Computed values

1. Al₂HfO₅ (Cmcm), free holes: r²SCAN with spin–orbit coupling 600 K Seebeck coefficient when doped to 1e+18 carriers per cubic centimeter 724 μV/K, 600 K Seebeck coefficient when doped to 1e+19 carriers per cubic centimeter 527 μV/K, 600 K Seebeck coefficient when doped to 1e+20 carriers per cubic centimeter 334 μV/K, 600 K Seebeck coefficient when doped to 1e+21 carriers per cubic centimeter 169 μV/K
2. Co3SnGe2 (P6/mmm): r2SCAN high-energy cut-off of the phonon spectrum 44 meV
3. spinel MnCr2S4 (Fd-3m), at 600 K: r2SCAN median phonon MFP for thermal transport 57 nm, median heat-carrier speed 3.1 km/s, thermal-conductivity-weighted median phonon lifetime 16 ps
4. wurtzite zinc monosulfide: r2SCAN root-mean-square displacement of Zn along one axis at 0 K 0.047 angstrom, root-mean-square displacement of S along one axis at 0 K 0.049 angstrom
5. Ba3TeS2 (P-3m1), electrons: r²SCAN with spin–orbit coupling 900 K Seebeck coefficient when doped to 1e+18 carriers per cubic centimeter -642 μV/K, 900 K Seebeck coefficient when doped to 1e+19 carriers per cubic centimeter -444 μV/K, 900 K Seebeck coefficient when doped to 1e+20 carriers per cubic centimeter -250 μV/K, 900 K Seebeck coefficient when doped to 1e+21 carriers per cubic centimeter -85 μV/K
6. F₄OV₂ (C2/c), for T = 300 K: r²SCAN+U κ_ph ∥ a 7.7 W m⁻¹ K⁻¹, κ_ph ∥ b 7.7 W m⁻¹ K⁻¹, lattice thermal conductivity κ_l in the c direction 10 W m⁻¹ K⁻¹
7. Cl₆LiNiRb₂ (P3̄m1): r²SCAN+U+rVV10 (remark: without LO-TO splitting) ω_max(Γ) 352 1/cm
8. Mg7NiO8 (P4/mmm), at 600 K: r²SCAN+U frequency at 50% cumulative lattice thermal conductivity 106 1/cm, frequency at 90% cumulative lattice thermal conductivity 360 1/cm
9. Ag₂HgS₄Si (I4̄2m), free carriers (electrons): r²SCAN with spin–orbit coupling (remark: The undoped crystal's own electrons and holes change the coefficient by 10 μV/K or more up to 10¹⁸ per cm³ at 900 K, and the second set's often at heavier doping and lower temperature too. Those values hang on the gap, and on giving electrons and holes the same relaxation time. r2SCAN usually makes a gap too narrow. HSE06 gives these bands a gap of 1.53 eV) (PF/τ)_max (300 K) 2.6 ×10¹⁰ W/(m K² s), (PF/τ)_max (600 K) 11 ×10¹⁰ W/(m K² s), (PF/τ)_max (900 K) 22 ×10¹⁰ W/(m K² s)
10. AsMnRh (P6̄2m): PBEsol plasma energy ħω_p per spin 1.5 eV, DOS at E_F per spin channel 0.33 per eV per atom, spin-resolved e–ph coupling parameter, either spin 0.68, transport electron-phonon coupling constant for each spin channel 0.65
11. La₂Rh₃Si₅ (Ibam): r2SCAN superconducting gap Δ 0.53 meV, relative spread of SC gap values 50 %, superconducting London penetration depth 98 nm, coherence length 75 nm, γ (with electron-phonon mass enhancement) 18 mJ/(K² mol of formula units), electronic density of states N(E_F) for both spin directions 0.45 per eV per atom
12. Cs₂F₇Pa (C2/c), free holes: r²SCAN with spin–orbit coupling (remark: The holes are so heavy that they may hop rather than move in bands, which the calculation assumes) (PF/τ)_max (300 K) 1.6 ×10¹⁰ W/(m K² s), (PF/τ)_max (600 K) 1.2 ×10¹⁰ W/(m K² s), (PF/τ)_max (900 K) 1.2 ×10¹⁰ W/(m K² s)